{"compound": "monoclinic ordered Ga₀.₈Al₀.₂As(010) surface", "space_group": "Cm", "system": "d_slab = 8.2 Å", "method": "PBE0@PBE", "E_vac − E_VBM [eV]": 5.81}
{"compound": "PbSe", "system": "(001) film, about 9 Å thick", "method": "SCAN", "E_vac − E_VBM [eV]": 4.53}
{"compound": "trigonal AlBN₂(11-20) surface", "space_group": "P3m1", "system": "d_slab = 10.0 Å", "method": "DFT-PBEsol", "E_vac − E_VBM [eV]": 5.06}
{"compound": "orthorhombic ordered GaP₀.₄As₀.₆(100) surface", "space_group": "Imm2", "system": "d_slab = 7.9 Å", "method": "DFT (LDA)", "E_vac − E_VBM [eV]": 5.19}
{"compound": "rhombohedral Bi", "space_group": "R-3m", "system": "(0001) surface, 3.9 Å film", "method": "DFT-PBEsol", "E_vac − E_VBM [eV]": 4.71}
{"compound": "CdI2-type MgBr2", "space_group": "P-3m1", "system": "sheet, 1 layer", "method": "HSE06@PBE", "E_vac − E_VBM [eV]": 8.12}
{"compound": "monoclinic tin zirconium fluoride (SnZrF₆)", "space_group": "P2/c", "system": "sheet, thickness 1 layer", "method": "rev-vdW-DF2", "E_vac − E_VBM [eV]": 7.13}
{"compound": "monoclinic ordered HfS₁.₅Se₀.₅", "space_group": "Cm", "system": "sheet, thickness of 2 layers", "method": "DFT (LDA)", "remark": "doubtful", "E_vac − E_VBM [eV]": 6.08}
{"compound": "rhombohedral gallium indium oxide (GaInO₃)", "space_group": "R-3", "system": "(0001) slab, d_slab = 14.1 Å", "method": "DFT (LDA)", "E_vac − E_VBM [eV]": 6.55}
{"compound": "B₂CSe", "system": "sheet", "method": "DFT (LDA)", "remark": "doubtful", "E_vac − E_VBM [eV]": 3.96}
{"compound": "orthorhombic Cs₃BrI₂(100) surface", "space_group": "Cmmm", "system": "d_slab = 12.6 Å", "method": "PBE0@PBE", "E_vac − E_VBM [eV]": 5.88}
{"compound": "wurtzite CdO(10-10) surface", "system": "d_slab = 15.5 Å", "method": "DFT-r2SCAN", "E_vac − E_VBM [eV]": 5.66}
{"compound": "chalcopyrite AlAgTe₂(110) surface", "system": "d_slab = 13.2 Å", "method": "HSE06@PBE", "E_vac − E_VBM [eV]": 5.80}
{"compound": "monoclinic SnGe₂STe₂(010) surface", "space_group": "Cm", "system": "d_slab = 4.2 Å", "method": "HSE06@PBE", "E_vac − E_VBM [eV]": 5.19}
{"compound": "rhombohedral ordered Ga₀.₂Al₀.₈As₀.₆Sb₀.₄(11-20) surface", "space_group": "R3m", "system": "d_slab = 8.3 Å", "method": "DFT-PBEsol", "E_vac − E_VBM [eV]": 5.06}
{"compound": "Pt4S4TeSe3", "system": "sheet", "method": "DFT-PBEsol", "remark": "doubtful", "E_vac − E_VBM [eV]": 6.24}
{"compound": "corundum-type In₂O₃(0001) surface", "system": "d_slab = 9.8 Å", "lab value": "In2O3 (Ia-3): ionisation energy = 8.15 eV", "method": "DFT-PBEsol", "E_vac − E_VBM [eV]": 6.49}
{"compound": "InSb-I(110) surface", "system": "d_slab = 9.4 Å", "lab value": "ionisation energy = 4.77 eV (single crystal, (110) face, 300 K, p-type, 5e14 cm-3, photoelectric emission)", "method": "r2SCAN+rVV10", "E_vac − E_VBM [eV]": 4.82}
{"compound": "Cd2ZnS2Se", "space_group": "P3m1", "system": "(11-20) surface, 6.2 Å film", "method": "AM05", "E_vac − E_VBM [eV]": 5.68}
{"compound": "monoclinic ordered AlAs₀.₂₅Sb₀.₇₅(010) surface", "space_group": "Cm", "system": "d_slab = 4.3 Å", "method": "TPSS", "E_vac − E_VBM [eV]": 5.28}
{"compound": "stishovite (SiO₂)", "system": "(001) slab, d_slab = 4.0 Å", "lab value": "SiO2 (amorphous): ionisation energy = 9.4 eV", "method": "HSE06@PBE", "E_vac − E_VBM [eV]": 8.42}
{"compound": "ScSbSe2S", "system": "sheet", "method": "DFT (LDA)", "remark": "doubtful", "E_vac − E_VBM [eV]": 5.08}
{"compound": "tetragonal ordered Ge₀.₅Si₀.₅O₂(100) surface", "space_group": "P-42₁m", "system": "d_slab = 8.7 Å", "method": "DFT-PBEsol", "E_vac − E_VBM [eV]": 8.21}
{"compound": "PbBr2", "space_group": "P63mc", "system": "sheet, 3 layers", "method": "DFT (LDA)", "remark": "doubtful", "E_vac − E_VBM [eV]": 7.09}
{"compound": "CuPt-ordered GaAlAs2", "space_group": "R3m", "system": "(11-20) surface, 18.0 Å film", "method": "DFT-PBEsol", "E_vac − E_VBM [eV]": 5.12}
{"compound": "CuInPI", "space_group": "R3m", "system": "(11-20) surface, 14.5 Å film", "method": "DFT (LDA)", "E_vac − E_VBM [eV]": 5.09}
{"compound": "tetragonal HfO₂(100) surface", "system": "d_slab = 3.6 Å", "method": "rVV10", "E_vac − E_VBM [eV]": 6.31}
{"compound": "tetragonal tin fluoride (SnF₂)", "space_group": "P4₁2₁2", "system": "(001) slab, d_slab = 10.6 Å", "method": "DFT-PBE", "E_vac − E_VBM [eV]": 5.58}
{"compound": "monoclinic InSe", "space_group": "C2/m", "system": "sheet, 3 layers", "method": "HSE06@PBE", "E_vac − E_VBM [eV]": 5.78}
{"compound": "cotunnite-type BaCl₂(010) surface", "system": "d_slab = 7.1 Å", "method": "DFT-PBE", "E_vac − E_VBM [eV]": 7.37}
{"compound": "BiSbTe₃", "system": "point defect V_Te⁰ (next to 1 Bi and 2 Sb) in a sheet, supercell size: 20 atoms", "method": "DFT-PBEsol", "remark": "doubtful", "E_vac − E_VBM [eV]": 4.73}
{"compound": "orthorhombic GaIn₂AsSb₂(010) surface", "space_group": "Imm2", "system": "d_slab = 6.7 Å", "method": "DFT-HSE06", "E_vac − E_VBM [eV]": 4.96}